Calculated properties

r²SCAN+rVV10 predicts that AuCl6CuRb2 in I4/mmm has a calculated density of 4.18 g/cm^3, an energy relative to competing phases of -3 meV/atom and a cohesive energy per atom of 3.11 eV/atom.